DFT results

At the HSE06-D3(BJ)//r2SCAN+rVV10 level, the reaction O-H* + SiMe3(NMe2) → O-SiMe3* + HNMe2 (SiMe3(NMe2) = (dimethylamino)trimethylsilane) on methyl-functionalized amorphous SiO2 (model of SiOCH) with 2.8 Si-CH3/nm² and 1.4 OH/nm² (1.45 nm² supercell) (remark: r2SCAN+rVV10 missed its lab check on barriers; one patch of a glass that a learned potential made; the slab may have a lower form) shows a surface reaction barrier starting from the adsorbed state of 0.58 eV and an ETS relative to the separated reactants of -0.30 eV.